{"compound": "Fr2RaAm2O7", "space_group": "I4/mmm", "method": "r2SCAN", "m* of holes parallel to the (001) plane [m₀]": 3.3}
{"compound": "triclinic Y2GeO4(CO3)", "space_group": "#2", "method": "r2SCAN", "pressure derivative of the band gap [meV/GPa]": 47.4, "calculated bandgap volume deformation potential α_V [eV]": -6.15, "calculated change in the smallest direct energy gap per unit volumetric strain [eV]": -6.15, "hydrostatic bulk modulus [GPa]": 130}